Computed values

Mn₇VC₂ (P4/mmm); DFT (PBEsol) (remark: doubtful); magnetization M: 0.0 μ_B/atom
CuCo₃ (P3̄m1), +1.5% equibiaxial strain in (112̄0), other strain components zero; DFT (PBEsol); magnetization M: 1.2 μ_B/atom